Computed values

| compound | space group | theory | result |
|---|---|---|---|
| Na5UO6 | C2/m, monoclinic | r²SCAN | energy above the convex hull 43 meV/atom; atomisation energy per atom 4.59 eV per atom; ρ_calc 4.78 g cm⁻³; formation energy with SOC -2.307 eV per atom |
| Mg3NiO4 | Pm-3m, cubic | r²SCAN+U | electron DOS mass mde 3.3 m_e; conduction band effective density of states Nc at 300 K 1.5e+20 per cm³; separation between the lowest conduction band and the next one of the same spin 0.63 eV; effective hole mass 1.6 m_e; mh* (DOS) 12 m_e; Nv at 300 K 1.1e+21 per cm³ |
| KGdGeS4 | P21 | r²SCAN+rVV10 | 3p orbital population per K atom (occupied states) 6.0; VBM-referenced center of mass of the occupied K 3p partial DOS -12.80 eV; 5d orbital population per Gd atom (occupied states) 1.7; 4f orbital population per Gd atom (occupied states) 7.1; VBM-referenced center of mass of the occupied Gd 4f partial DOS -4.19 eV; 4s orbital population per Ge atom (occupied states) 1.1 |
| Au2Bi | I4/mmm | r²SCAN | ΔEf 0.1 eV per atom |
| C14H12F12I2N2 | P-1, triclinic | r²SCAN+rVV10 | effective electron mass at 11° to the [101] direction 9.2 m_e; effective electron mass at 31° to the [10−1] direction 12 m_e |
| Ni6GeAs | P4/mmm, tetragonal | r²SCAN | Bader volume averaged over Ni sites 10.4 Å^3; Bader volume averaged over Ge sites 12.4 Å^3; Bader volume averaged over As sites 13.9 Å^3 |
| AgHf4N3 | R-3m, rhombohedral | r²SCAN | spectral position of the reflectivity minimum 510 nm; reflectivity at the bottom of the spectral dip 58 % |
| Zn2MnSe3 | Cc, monoclinic | r²SCAN | magnetic moment 0.0 μB per atom |
| RaCa2In6O12 | P-6 | HSE | theoretical bandgap energy 3.5 eV |
| C6H9BrN2O6P2 | P-1, triclinic | r²SCAN+rVV10 | electron effective mass 10.00 m_e |
| Sr2Pd4InAs3 | P-4m2, tetragonal | r²SCAN | nearest-neighbour Pd–As distance 2.48 Å; nearest-neighbour Pd–In distance 2.67 Å; nearest-neighbour Sr–As distance 3.32 Å |
| LaNiPdGe2 | I-4m2, tetragonal | r²SCAN | real relative permittivity (n² − k²) at 633 nm 4.1; imaginary permittivity ε″ at 633 nm 11 |
| BaMgAu4In2 | R-3m | r²SCAN | ΔEf -0.5 eV per atom |
| C12H10CuN2O6 | Cc, monoclinic | r²SCAN+rVV10 | magnetic moment 0.0 μB per atom |
| Tl2YGaI6 | R3 | r²SCAN+rVV10 | energy above the convex hull 77 meV/atom; atomisation energy per atom 3.04 eV per atom; ρ_calc 5.20 g cm⁻³; formation energy with SOC -0.914 eV per atom |
| Ba5(BO3)3Cl | C2221, orthorhombic | r²SCAN | EFG Vzz (Cl) -1.31 ×10²¹ V/m²; quadrupole asymmetry parameter for chlorine 0.89; abs(CQ) for Cl 2.58 MHz; frequency of the uppermost Cl NQR line 1.45 MHz |
| Tl3Ca2CeSe6 | C2/m, monoclinic | r²SCAN+rVV10 | N(EF) 0.53 per eV per atom |
| Mg2Si2AsP3 | C2 | r²SCAN | VBM-referenced center of mass of the occupied P 3p partial DOS -2.43 eV |
| Sc3WFe8 | R3m, rhombohedral | r²SCAN | W local moment -0.88 Bohr magnetons |
| Ba2TeSe | R-3m | r²SCAN+rVV10 | ΔEf -2.2 eV per atom |
| KAuTe | P63/mmc, hexagonal | r²SCAN+rVV10 | rigidity modulus 18.2 GPa; Young's modulus of elasticity 46.4 GPa; Poisson ratio 0.27; ρ_calc 6.63 g cm⁻³; bulk modulus of elasticity 26.3 GPa; universal elastic anisotropy (AU) 1.4 |
| Mg2AgIn8 | P4/mmm | r²SCAN | ħω_p (intraband, unscreened) 7.64 eV; lowest bare plasma energy over all polarisations 7.26 eV; lowest plasmon excitation energy 11.00 eV; plasmonic quality factor −ε1/ε2 at 633 nm 2.1; absorptance averaged over the solar spectrum in the opaque limit 13 %; T_vis of a 10 nm film 15 % |
| cobaltic oxide (Co2O3) | R-3, rhombohedral | r²SCAN+U shifted to the HSE06 gap | refractive index at 589 nm (E ⊥ c) 2.73; index of refraction along c at a wavelength of 589 nm 2.72 |
| Lu3O2F5 | Pnma, orthorhombic | r²SCAN | energy spacing of the two uppermost valence bands 0.00 eV |